## La8Ir24Al15Sn (Cmm2)
r2SCAN results
ΔE_f: -0.90 eV per atom

## tetragonal barium peroxide (I4/mmm)
r2SCAN+rVV10 results
net magnetization: 0.00 μ_B/atom